{"formula": "AlAgFr2F6", "sg": "Fm-3m, no. 225", "xc": "DFT-r2SCAN", "principal EFG component V_zz at the Fr site [×10²¹ V/m²]": 0.00, "principal EFG component V_zz at the Ag site [×10²¹ V/m²]": 0.00, "principal EFG component V_zz at the Al site [×10²¹ V/m²]": 0.00, "principal EFG component V_zz at the F site [×10²¹ V/m²]": 8.59, "asymmetry parameter of the electric field gradient at F": 0.00}
{"formula": "HfTi5Ga6", "sg": "Immm", "xc": "DFT-r2SCAN", "principal EFG component V_zz at the Hf site [×10²¹ V/m²]": 8.52, "asymmetry parameter of the electric field gradient at Hf": 0.16, "Hf NQCC (absolute value) [MHz]": 695, "maximum hafnium nuclear quadrupole resonance (NQR) frequency [MHz]": 148}
{"formula": "Co2YBa2F11", "sg": "P32, no. 145", "xc": "r2SCAN+U", "principal EFG component V_zz at the Y site [×10²¹ V/m²]": -9.45, "asymmetry parameter of the electric field gradient at Y": 0.27}
{"formula": "NiFr2F5", "sg": "P4/mmm, no. 123", "xc": "r2SCAN+U", "principal EFG component V_zz at the Fr site [×10²¹ V/m²]": 32.4, "asymmetry parameter of the electric field gradient at Fr": 0.68, "principal EFG component V_zz at the Ni site [×10²¹ V/m²]": -8.35, "asymmetry parameter of the electric field gradient at Ni": 0.00, "Ni NQCC (absolute value) [MHz]": 32.7, "maximum nickel nuclear quadrupole resonance (NQR) frequency [MHz]": 16.4}
{"formula": "AgRu2Hf3", "sg": "P4/mmm, no. 123", "xc": "DFT-r2SCAN", "principal EFG component V_zz at the Ru site [×10²¹ V/m²]": -0.66, "asymmetry parameter of the electric field gradient at Ru": 0.00, "Ru NQCC (absolute value) [MHz]": 7.30, "maximum ruthenium nuclear quadrupole resonance (NQR) frequency [MHz]": 2.19, "principal EFG component V_zz at the Ag site [×10²¹ V/m²]": 3.33, "asymmetry parameter of the electric field gradient at Ag": 0.00}
{"formula": "Zn2EuBaO2Se2", "sg": "P3m1, no. 156", "xc": "DFT-r2SCAN", "principal EFG component V_zz at the Ba site [×10²¹ V/m²]": 9.82, "asymmetry parameter of the electric field gradient at Ba": 0.00, "Ba NQCC (absolute value) [MHz]": 56.0, "maximum barium nuclear quadrupole resonance (NQR) frequency [MHz]": 28.0, "principal EFG component V_zz at the Eu site [×10²¹ V/m²]": 19.4, "asymmetry parameter of the electric field gradient at Eu": 0.00}
{"formula": "Ru2Nb2Y", "sg": "I4/mmm, no. 139", "xc": "DFT-r2SCAN", "principal EFG component V_zz at the Ru site [×10²¹ V/m²]": -8.32, "asymmetry parameter of the electric field gradient at Ru": 0.00, "Ru NQCC (absolute value) [MHz]": 92.5, "maximum ruthenium nuclear quadrupole resonance (NQR) frequency [MHz]": 27.7}
{"formula": "Mg2SnS", "sg": "R-3m", "xc": "DFT-r2SCAN", "principal EFG component V_zz at the Mg site [×10²¹ V/m²]": -0.71, "asymmetry parameter of the electric field gradient at Mg": 0.00, "Mg NQCC (absolute value) [MHz]": 3.39, "maximum magnesium nuclear quadrupole resonance (NQR) frequency [MHz]": 1.02, "principal EFG component V_zz at the Sn site [×10²¹ V/m²]": -33.0, "asymmetry parameter of the electric field gradient at Sn": 0.00}
{"formula": "Cs2PoSe", "sg": "Pnma, no. 62", "xc": "r2SCAN+rVV10", "principal EFG component V_zz at the Cs site [×10²¹ V/m²]": 6.90, "asymmetry parameter of the electric field gradient at Cs": 0.73, "Cs NQCC (absolute value) [MHz]": 0.573, "maximum cesium nuclear quadrupole resonance (NQR) frequency [MHz]": 0.116, "principal EFG component V_zz at the Po site [×10²¹ V/m²]": 229, "asymmetry parameter of the electric field gradient at Po": 0.01}
{"formula": "C12H14CaN4O8", "sg": "C2/c, no. 15", "xc": "r2SCAN+rVV10", "principal EFG component V_zz at the Ca site [×10²¹ V/m²]": 0.88, "asymmetry parameter of the electric field gradient at Ca": 0.96, "Ca NQCC (absolute value) [MHz]": 0.867, "maximum calcium nuclear quadrupole resonance (NQR) frequency [MHz]": 0.167}
{"formula": "Rh9Nb2Sc", "sg": "P4/mmm, no. 123", "xc": "DFT-r2SCAN", "principal EFG component V_zz at the Sc site [×10²¹ V/m²]": 0.47, "asymmetry parameter of the electric field gradient at Sc": 0.00, "Sc NQCC (absolute value) [MHz]": 2.50, "maximum scandium nuclear quadrupole resonance (NQR) frequency [MHz]": 0.535, "principal EFG component V_zz at the Nb site [×10²¹ V/m²]": -0.45, "asymmetry parameter of the electric field gradient at Nb": 0.00}
{"formula": "Al2Au2PdNiTi2", "sg": "P-4m2, no. 115", "xc": "DFT-r2SCAN", "principal EFG component V_zz at the Al site [×10²¹ V/m²]": 0.33, "asymmetry parameter of the electric field gradient at Al": 0.17, "Al NQCC (absolute value) [MHz]": 1.18, "maximum aluminum nuclear quadrupole resonance (NQR) frequency [MHz]": 0.353}
{"formula": "Al2MnMo", "sg": "P4mm, no. 99", "xc": "DFT-r2SCAN", "principal EFG component V_zz at the Mo site [×10²¹ V/m²]": 3.75, "asymmetry parameter of the electric field gradient at Mo": 0.00, "Mo NQCC (absolute value) [MHz]": 1.99, "maximum molybdenum nuclear quadrupole resonance (NQR) frequency [MHz]": 0.598, "principal EFG component V_zz at the Mn site [×10²¹ V/m²]": -2.60, "asymmetry parameter of the electric field gradient at Mn": 0.00}
{"formula": "CuPdMg2Ge2", "sg": "Ibam, no. 72", "xc": "DFT-r2SCAN", "principal EFG component V_zz at the Mg site [×10²¹ V/m²]": -1.05, "asymmetry parameter of the electric field gradient at Mg": 0.09, "Mg NQCC (absolute value) [MHz]": 5.07, "maximum magnesium nuclear quadrupole resonance (NQR) frequency [MHz]": 1.52, "principal EFG component V_zz at the Pd site [×10²¹ V/m²]": -2.52, "asymmetry parameter of the electric field gradient at Pd": 0.24}
{"formula": "Al2Co2Fe2TiHf", "sg": "P-4m2, no. 115", "xc": "DFT-r2SCAN", "principal EFG component V_zz at the Hf site [×10²¹ V/m²]": -0.016, "asymmetry parameter of the electric field gradient at Hf": 0.00, "Hf NQCC (absolute value) [MHz]": 1.32, "maximum hafnium nuclear quadrupole resonance (NQR) frequency [MHz]": 0.282, "principal EFG component V_zz at the Ti site [×10²¹ V/m²]": 0.11, "asymmetry parameter of the electric field gradient at Ti": 0.00}
{"formula": "Be6Cu6Ti", "sg": "Immm, no. 71", "xc": "DFT-r2SCAN", "principal EFG component V_zz at the Ti site [×10²¹ V/m²]": -1.70, "asymmetry parameter of the electric field gradient at Ti": 0.03, "Ti NQCC (absolute value) [MHz]": 10.2, "maximum titanium nuclear quadrupole resonance (NQR) frequency [MHz]": 2.18}
{"formula": "C20H16N2O", "sg": "P-1, no. 2", "xc": "r2SCAN+rVV10", "principal EFG component V_zz at the O site [×10²¹ V/m²]": 17.1, "asymmetry parameter of the electric field gradient at O": 0.75, "O NQCC (absolute value) [MHz]": 10.6, "maximum oxygen nuclear quadrupole resonance (NQR) frequency [MHz]": 2.93}
{"formula": "BiCuBaAs", "sg": "P4/nmm, no. 129", "xc": "r2SCAN+rVV10", "principal EFG component V_zz at the As site [×10²¹ V/m²]": 3.24, "asymmetry parameter of the electric field gradient at As": 0.00, "As NQCC (absolute value) [MHz]": 24.4, "maximum arsenic nuclear quadrupole resonance (NQR) frequency [MHz]": 12.2}
{"formula": "ZnCu16Y2", "sg": "R3m, no. 160", "xc": "DFT-r2SCAN", "principal EFG component V_zz at the Zn site [×10²¹ V/m²]": 1.10, "asymmetry parameter of the electric field gradient at Zn": 0.00, "Zn NQCC (absolute value) [MHz]": 3.24, "maximum zinc nuclear quadrupole resonance (NQR) frequency [MHz]": 0.972}
{"formula": "apatite-type NaSr3YP3O12F", "sg": "P-3, no. 147", "xc": "DFT-r2SCAN", "principal EFG component V_zz at the F site [×10²¹ V/m²]": -0.64, "asymmetry parameter of the electric field gradient at F": 0.00}
{"formula": "CeBiPuO2", "sg": "I4mm", "xc": "DFT-r2SCAN", "principal EFG component V_zz at the Bi site [×10²¹ V/m²]": -48.8, "asymmetry parameter of the electric field gradient at Bi": 0.05, "Bi NQCC (absolute value) [MHz]": 498, "maximum bismuth nuclear quadrupole resonance (NQR) frequency [MHz]": 83.0, "principal EFG component V_zz at the O site [×10²¹ V/m²]": -0.50, "asymmetry parameter of the electric field gradient at O": 0.06}
{"formula": "UFeB4", "sg": "Pbam", "xc": "DFT-r2SCAN", "principal EFG component V_zz at the Fe site [×10²¹ V/m²]": 2.18, "asymmetry parameter of the electric field gradient at Fe": 0.53}
{"formula": "Pt3Sr3Ge", "sg": "C2/m, no. 12", "xc": "DFT-r2SCAN", "principal EFG component V_zz at the Ge site [×10²¹ V/m²]": 4.58, "asymmetry parameter of the electric field gradient at Ge": 0.08, "Ge NQCC (absolute value) [MHz]": 21.7, "maximum germanium nuclear quadrupole resonance (NQR) frequency [MHz]": 3.62}
{"formula": "RhCaAs2", "sg": "I4/mmm, no. 139", "xc": "DFT-r2SCAN", "principal EFG component V_zz at the Ca site [×10²¹ V/m²]": -0.84, "asymmetry parameter of the electric field gradient at Ca": 0.00, "Ca NQCC (absolute value) [MHz]": 0.831, "maximum calcium nuclear quadrupole resonance (NQR) frequency [MHz]": 0.178, "principal EFG component V_zz at the Rh site [×10²¹ V/m²]": 1.40, "asymmetry parameter of the electric field gradient at Rh": 0.00}